Calculated properties

Ag2SnSSe2 (Cm), Hg on the Ag site (Hg_{Ag}), 1 in 12
functional: DFT-PBEsol
remark: doubtful
substitution energy: 0.16 eV

Ti4MoWSe2Te10 (Cm)
functional: optPBE-vdW
density of states within about 0.4 eV of the Fermi level: 0.782 states/eV per atom

ordered LaSe0.75S1.25 (P1)
functional: MACE-MPA-0 (machine-learned potential)
shear modulus (Hill average): 34.55 GPa
Young's modulus (Hill average): 88.99 GPa
highest zone-centre vibration of the computed cell: 291.2 cm⁻¹
energy of mixing from LaSe2 and LaS2 in the P21/c structure: 12.59 meV/atom
Poisson's ratio (Hill average): 0.288
longitudinal speed of sound in a polycrystal: 4.624 km/s

stannite-type Cu2ZnGeSe4, In on the Zn site (In_{Zn}), 1 in 4
functional: hybrid DFT (HSE06)
calculated widest gap near the Fermi level: 0.505 eV
calculated gap between filled and empty levels: 0.000 eV
measured: undoped Cu2ZnGeSe4 (phase not stated): band gap = 1.63 eV (direct)

YSc4InN6 (P-3m1), neutral vacancy on the Sc sublattice (V_{Sc}) (site 2 of 2), 36-atom cell
functional: HISS
remark: doubtful: the run may have ended in a false, metastable or unconverged electronic or spin state
calculated widest gap near the Fermi level: 1.400 eV

HfNb2IrO8 (Cmmm)
functional: hybrid DFT (HSE06)
density of states within about 0.4 eV of the Fermi level: 0.121 states/eV per atom

PdZn7 (Fm-3m)
functional: MS1
density of states within about 0.4 eV of the Fermi level: 0.239 states/eV per atom

Ca3CrN3 (Cmcm), (001) slab, 10.0 Å film
functional: DFT (r2SCAN)
remark: doubtful: the cells may be in different spin or electronic states, so their differences needn't come from the stated change
net moment: 0.00 μB/atom